{"formula": "non-crystalline In–Ga–Zn oxide with [In]:[Ga]:[Zn] = 1:1:2", "case": "In atom (neighbours O at 2.08, 2.11, 2.17, 2.18, 2.26 and 2.28 Å; nearest metal In at 3.09 Å; 2.71 Å from the defect) at interstitial H (charge +1; as a hydroxyl; nearest metals In at 2.7 Å, In at 2.8 Å, Zn at 2.9 Å, Zn at 2.9 Å and Ga at 3.1 Å)", "xc": "r²SCAN ΔSCF", "remark": "not checked against measurements; a learned potential made the glass; without the cell's charged background, about 0.2 eV higher per unit of positive charge", "In 3d BE shift vs. mean In BE of the defect-free film [eV]": -0.29}
{"formula": "a-In2O3", "case": "In atom (neighbours O at 2.13, 2.17, 2.19, 2.22 and 2.33 Å; H at 1.91 Å; nearest metal In at 3.25 Å; 1.91 Å from the defect) at an O vacancy holding one H (charge +1; as H on metal; the missing O was bonded to 4 In; nearest metals In at 2.1 Å, In at 2.1 Å, In at 2.4 Å, In at 2.5 Å and In at 3.5 Å)", "xc": "LAK ΔSCF on r²SCAN geometries", "remark": "not checked against measurements; a learned potential made the glass; without the cell's charged background, about 0.2 eV higher per unit of positive charge", "In 3d BE shift vs. mean In BE of the defect-free film [eV]": 0.34}